DFT results

According to DFT-HSE06, interstitial O in the HfO2/Si(001) interface region (0.7 Å into the Si from interface 1, the upper (001) face of Si against HfO2, bonded to 2 Si at charge 0, bonded to 1 Hf + 2 Si at charge -2) (remark: one site in one model) has a total spin magnetic moment (q = 0) of 0.00 μB, a shortest interatomic distance from the O atom to a bonded neighbour, Si, charge state 0 of 1.607 angstrom and a partial charge of the oxygen atom from intrinsic atomic orbitals, charge state 0 of -0.91 e.
According to DFT-HSE06, an N vacancy with added O near the interface of SiO2 on the polar faces of GaN (5.9 Å into the GaN from interface 2, the N face, (000-1), of GaN against SiO2) (remark: one site in one model) has a total spin magnetic moment (q = +1) of 0.00 μB, a shortest interatomic distance from the O atom to a bonded neighbour, Ga, charge state +1 of 2.017 angstrom and a partial charge of the oxygen atom from intrinsic atomic orbitals, charge state +1 of -0.70 e.
At the DFT-HSE06 level, V_In near the interface of Al2O3 with cation-terminated In0.5Ga0.5As(001) (6.4 Å into the In0.5Ga0.5As from interface 2, the lower cation-terminated (001) face of In0.5Ga0.5As against Al2O3, at a site bonded to 4 As) (remark: one site in one model; the defect moves or rebonds away from this site) shows a total spin magnetic moment (q = 0) of 1 μB, a closest As–As distance across the vacancy at charge 0 of 2.47 angstrom and a peak single-atom spin from Hirshfeld population analysis, on Ga, in the 0 charge state of 0.20 μB.
At the DFT-HSE06 level, substitutional O replacing the dangling-bond N of the Ga3 back-bonded site near the HfO2–GaN(0001) interface (1.2 Å into the GaN from interface 2, the N face, (000-1), of GaN against HfO2) (remark: one site in one model) shows a total spin magnetic moment (q = 0) of 0.00 μB, a shortest interatomic distance from the O atom to a bonded neighbour, Ga, charge state 0 of 1.928 angstrom and a partial charge of the oxygen atom from intrinsic atomic orbitals, charge state 0 of -0.75 e.
According to DFT-HSE06, C_O + H near the interface of amorphous HfO2 on amorphous In3GaZn2O8 (0.5 Å into the amorphous In3GaZn2O8 from interface 1) (remark: one site in one model) has a total spin magnetic moment (q = -1) of 0.00 μB.
According to HSE06-D3(BJ) on r2SCAN+rVV10 geometries, a single Br atom interacting with a perfect free-standing monolayer of 1H-WSe2 (at the transition state for passing through) (remark: bonds of the sheet break open; new bonds form within the sheet) has a net spin magnetisation of 1 μB, a magnitude of the largest atomic moment opposing the main one, in its PAW sphere of 0.47 μB, a magnitude of the largest atomic moment in its PAW sphere of 0.62 μB and a calculated Γ-point energy gap E_g in a supercell with 81 sheet atoms of 0.82 eV.
According to DFT-HSE06, C_O + H near the interface of amorphous Al2O3 on amorphous InGaZnO4 (3.5 Å into the amorphous InGaZnO4 from interface 2) (remark: one site in one model; the passivant doesn't stay bonded at the defect) has a total spin magnetic moment (q = +5) of 0.00 μB.
At the DFT-HSE06 level, an O vacancy with added N near the interface of amorphous La2O3 on amorphous SiO2 (0.5 Å into the amorphous La2O3 from interface 1) (remark: one site in one model) shows a total spin magnetic moment (q = +3) of 0.00 μB, a shortest interatomic distance from the N atom to a bonded neighbour, O, charge state +3 of 1.215 angstrom and a partial charge of the nitrogen atom from intrinsic atomic orbitals, charge state +3 of -0.13 e.
According to DFT-HSE06, intralayer Nb interstitial in free-standing monolayer 2H-WS2 (remark: the same atoms are lower as another defect; such sites, shapes and spins missed their lab check) has an overall spin moment when the charge is +1 of 2 μB, a nearest-neighbour Nb–S distance in charge state +1 of 2.31 angstrom, a Bader net charge on niobium in charge state +1 of 1.47 e, an overall spin moment when the charge is 0 of 1 μB, a nearest-neighbour Nb–S distance in charge state 0 of 2.32 angstrom and a Bader net charge on niobium in charge state 0 of 1.39 e.
At the DFT-HSE06 level, a Si dangling bond (backed by three O) with added H near the interface of SiO2 on Si(110) (model 2) (3.5 Å into the amorphous SiO2 from interface 1) (remark: one site in one model) shows a total spin magnetic moment (q = 0) of 0.00 μB.
According to DFT-HSE06, a NH-decorated O vacancy near the interface of monoclinic HfO2(001) on an amorphous SiO2 layer (0.7 Å into the monoclinic HfO2 from interface 1) (remark: one site in one model) has a total spin magnetic moment (q = +2) of 0.00 μB.
At the DFT-HSE06 level, a V_N–2H complex near the interface of Si3N4 on the polar Al0.25Ga0.75N faces (1.4 Å into the Al0.25Ga0.75N from interface 1, the metal face, (0001), of Al0.25Ga0.75N against Si3N4) (remark: one site in one model; its depth differs with its charge) shows a total spin magnetic moment (q = +1) of 0.00 μB.
According to DFT-r2SCAN, one extra Sn atom in amorphous SiC:H containing 42% H (charge 0, mean over cells' lowest sites) (remark: the glass is a bond-switching model) has a M_tot of 0.0 μB.
According to DFT-HSE06, a near-interface oxygen vacancy in the a-Al2O3/ZnO(11-20) stack (3.8 Å into the ZnO from interface 1, at a site bonded to 4 Zn) (remark: one site in one model) has a total spin magnetic moment (q = +1) of 1 μB, a closest Zn–Zn distance across the vacancy at charge +1 of 3.34 angstrom and a peak single-atom spin from Hirshfeld population analysis, on Zn, in the +1 charge state of 0.17 μB.
At the DFT-HSE06 level, C on Si's site with added F near the interface of nitrided SiO2 on the polar faces of 4H-SiC (0.7 Å into the 4H-SiC from interface 1, the Si face, (0001), of 4H-SiC against nitrided SiO2) (remark: one site in one model) shows a total spin magnetic moment (q = +1) of 0.00 μB.
At the DFT-HSE06 level, Zn_Si near the a-SiO2/a-InGaZnO4 interface (2.1 Å into the amorphous SiO2 from interface 2, at a site bonded to 4 O) (remark: one site in one model) shows a total spin magnetic moment (q = +1) of 1 μB, a shortest interatomic distance from the Zn atom to a bonded neighbour, O, charge state +1 of 1.848 angstrom, a partial charge of the zinc atom from intrinsic atomic orbitals, charge state +1 of 1.55 e and a peak single-atom spin from Hirshfeld population analysis, on O, in the +1 charge state of 0.72 μB.
According to DFT-HSE06, an O vacancy near the interface of orthorhombic Hf0.5Zr0.5O2(100) on amorphous Al2O3 (5.9 Å into the orthorhombic Hf0.5Zr0.5O2 from interface 1, at a site bonded to 1 Hf + 2 Zr) (remark: one site in one model) has a total spin magnetic moment (q = -1) of 1 μB, a shortest Hf–Zr separation across the vacancy, charge state -1 of 3.39 angstrom and a peak single-atom spin from Hirshfeld population analysis, on Zr, in the -1 charge state of 0.36 μB.
According to DFT-HSE06, a regular Si-Si bond with added OH near the interface of Si4O5N2 on Si(001) (1.0 Å into the Si from interface 1) (remark: one site in one model) has a total spin magnetic moment (q = +1) of 0.00 μB.
According to DFT-HSE06, interstitial O near the interface of SiO2 on Si0.5Ge0.5(001) strained to Si (0.1 Å into the Si0.5Ge0.5 from interface 1, bonded to 2 Si at charge 0, bonded to 2 Si at charge -2) (remark: one site in one model) has a total spin magnetic moment (q = 0) of 0.00 μB, a shortest interatomic distance from the O atom to a bonded neighbour, Si, charge state 0 of 1.614 angstrom and a partial charge of the oxygen atom from intrinsic atomic orbitals, charge state 0 of -0.90 e.
At the DFT-HSE06 level, N_O near the a-HfO2/a-InGaZn4O7 interface (0.2 Å into the amorphous InGaZn4O7 from interface 2, at a site bonded to 2 Hf + 1 Zn) (remark: one site in one model) shows a total spin magnetic moment (q = 0) of 1 μB, a shortest interatomic distance from the N atom to a bonded neighbour, Zn, charge state 0 of 1.999 angstrom, a partial charge of the nitrogen atom from intrinsic atomic orbitals, charge state 0 of -0.89 e and a peak single-atom spin from Hirshfeld population analysis, on N, in the 0 charge state of 0.71 μB.
According to DFT-HSE06, a Si dangling bond (backed by two Si and one Ge, a centre of the Pb family) with B in place of the Si near the interface of SiO2 on Si0.75Ge0.25(001) strained to Si (0.9 Å into the Si0.75Ge0.25 from interface 1) (remark: one site in one model) has a total spin magnetic moment (q = 0) of 0.00 μB, a shortest interatomic distance from the B atom to a bonded neighbour, Si, charge state 0 of 1.975 angstrom and a partial charge of the boron atom from intrinsic atomic orbitals, charge state 0 of -0.48 e.
According to DFT-HSE06, a •N≡Al3 dangling bond with an added F, near the interface of Al2O3 on Al0.25Ga0.75N(0001) (1.3 Å into the Al0.25Ga0.75N from interface 2, the N face, (000-1), of Al0.25Ga0.75N against Al2O3) (remark: one site in one model; the passivant doesn't stay bonded at the defect; the defect moves or rebonds away from this site) has a total spin magnetic moment (q = -1) of 1 μB, a shortest interatomic distance from the F atom to a bonded neighbour, Al, charge state -1 of 1.978 angstrom, a partial charge of the fluorine atom from intrinsic atomic orbitals, charge state -1 of -0.50 e and a peak single-atom spin from Hirshfeld population analysis, on N, in the -1 charge state of 0.70 μB.
According to DFT-HSE06, Ga_i near the a-Al2O3/a-InGaZn4O7 interface (0.2 Å into the amorphous Al2O3 from interface 1, bonded to 4 O at charge +3, bonded to 3 O + 2 Zn at charge +1) (remark: one site in one model) has a total spin magnetic moment (q = +2) of 1 μB, a shortest interatomic distance from the Ga atom to a bonded neighbour, O, charge state +2 of 1.837 angstrom, a partial charge of the gallium atom from intrinsic atomic orbitals, charge state +2 of 0.61 e and a peak single-atom spin from Hirshfeld population analysis, on Ga, in the +2 charge state of 0.29 μB.
At the DFT-HSE06 level, interstitial H close to the interface of Al2O3 on the In-terminated (001) surface of InP (6.1 Å into the InP from interface 2, the lower cation-terminated (001) face of InP against Al2O3, bonded to 1 P at charge +1, bonded to 1 In at charge -1) (remark: one site in one model; its depth differs with its charge) shows a total spin magnetic moment (q = -1) of 0.00 μB, a shortest interatomic distance from the H atom to a bonded neighbour, In, charge state -1 of 2.033 angstrom and a partial charge of the hydrogen atom from intrinsic atomic orbitals, charge state -1 of -0.27 e.